Simulation summary

According to GGA-PBEsol, trigonal ScCo2O6 [#162] has a ΔHf of -1.65 eV atom⁻¹. At the r²SCAN level, Ir2RhS8 [P-1] shows a ΔHf of -0.46 eV atom⁻¹. At the PET-OMAD-S (machine-learned potential) level, rhombohedral W3TiS6Se2 [#166] shows a ΔHf of -0.67 eV atom⁻¹. At the MS1 level, stannite SnCu2MgS4 (remark: doubtful: it includes the strain energy of another functional's geometry) shows a ΔHf of -0.61 eV atom⁻¹. According to revTPSS, tetragonal In3AgAs2Te2 [#115] (remark: doubtful: it includes the strain energy of another functional's geometry) has a ΔHf of -0.17 eV atom⁻¹. According to r2SCAN+rVV10, tetragonal TcPb2O4 [#139] (remark: doubtful: it includes the strain energy of another functional's geometry) has a ΔHf of -1.41 eV atom⁻¹. At the r²SCAN level, monoclinic GaAgOS [#14] shows a ΔHf of -1.03 eV atom⁻¹. At the OFR2 level, HfTi3WC5 [R3m] shows a ΔHf of -0.85 eV atom⁻¹. According to r²SCAN, monoclinic Al4Mg4Cr3 [#8] has a ΔHf of 0.05 eV atom⁻¹. According to DFT-LDA, orthorhombic Ir3La4Ge [#25] (remark: doubtful: it includes the strain energy of another functional's geometry) has a ΔHf of -0.68 eV atom⁻¹. According to MACE-MPA-0 (machine-learned potential), Mg2CuInSe4 [P1] (P1 order with 50% unlike pairs) has a ΔHf of -0.81 eV atom⁻¹. According to HSE, Pb2SiS4 [Ama2] (remark: doubtful: it includes the strain energy of another functional's geometry) has a ΔHf of -0.65 eV atom⁻¹. At the HSE level, rhombohedral Ga5N2As2Sb [#160] (remark: doubtful: it includes the strain energy of another functional's geometry) shows a ΔHf of -0.04 eV atom⁻¹. According to r²SCAN, monoclinic CdAg2GeTe3Se [#8] has a ΔHf of -0.24 eV atom⁻¹. According to HSE, trigonal ZnMg5STe5 [#156] has a ΔHf of -1.02 eV atom⁻¹. At the r²SCAN level, trigonal ZnMg3SeTe3 [#156] shows a ΔHf of -1.01 eV atom⁻¹. At the PET-MAD-S 1.6 (machine-learned potential) level, tetragonal Zn3Be2SSe4 [#119] shows a ΔHf of -0.91 eV atom⁻¹. At the rSCAN level, PbCdS2 [P3m1] shows a ΔHf of -0.61 eV atom⁻¹. According to OFR2, rhombohedral Ta2WVC4 [#166] has a ΔHf of -0.44 eV atom⁻¹. According to rSCAN, triclinic Cd2As2O7 [#2] has a ΔHf of -1.45 eV atom⁻¹. At the r²SCAN level, orthorhombic ScCuBe2Te4 [#40] shows a ΔHf of -0.56 eV atom⁻¹. At the WC level, triclinic TaZr3Si4C8 [#1] (remark: doubtful: it includes the strain energy of another functional's geometry) shows a ΔHf of -0.08 eV atom⁻¹. According to r²SCAN, orthorhombic GaAl2Zn3Ir6 [#65] has a ΔHf of -0.58 eV atom⁻¹. As measured, ReCsO4 (Pnma) has a formation enthalpy of -1076 kJ/mol (298 K). According to DFT-LDA, alpha-ReCsO4 (remark: doubtful: it includes the strain energy of another functional's geometry) has a ΔHf of -2.16 eV atom⁻¹.